## BaRu₂Sn (R3̄m, no. 166)
DFT-PBEsol results
V/N: 25.8 Å³ per atom

## BaIrNiZn (R3m, no. 160)
HSE12+SOC results
V/N: 21.9 Å³ per atom

## Nb₄Rh₄SbP₃ (P4̄3m, no. 215)
DFT-PBEsol results
bulk modulus B0: 190 GPa

## TiSe2 (Pbcn), -0.8% biaxial strain in the (001) plane
DFT-r2SCAN results
lattice parameter along the a axis: 5.681 Å
length of lattice vector b: 7.323 Å
lattice parameter c: 6.301 Å
theoretical density: 5.214 g/cm³
mean nearest-neighbor separation: 2.463 Å
shortest Ti–X distance (X in the first shell): 2.463 Å
measured: unstrained TiSe2 (hexagonal, P-3m1): density 5.26 g/cm³